Simulation summary

monoclinic In7PdSb8 [Cm], closely spaced dopants
functional: DFT-r2SCAN
shortest Pd···Pd pair distance d_min: 4.723 Å

Hf7PdN8 [Cm], close pair
functional: DFT-PBEsol
shortest Pd···Pd pair distance d_min: 2.697 Å

orthorhombic PdW15 [Cmmm], middle pair
functional: DFT-r2SCAN
shortest Pd···Pd pair distance d_min: 4.483 Å

cubic Co7PdMn4Ga4 [Fd-3m], dopants on mutually distant sites
functional: DFT-PBEsol
shortest Pd···Pd pair distance d_min: 4.938 Å

orthorhombic Mg7PdC4 [Amm2], middle pair
functional: DFT-r2SCAN
shortest Pd···Pd pair distance d_min: 3.724 Å